Compound	Space group	Functional	Computed least direct gap [eV]
BaCu2O2	I41/amd	HSE06	2.58